Computed values

[PBE+D3(BJ)] InS (space group C2/m, monoclinic), sheet, 3 layers: electron affinity = 3.99 eV
[DFT (r2SCAN)] Mg2Zn2S3Se (space group P3m1, trigonal), (11-20) surface plane, 3.9 Å film: electron affinity = 2.89 eV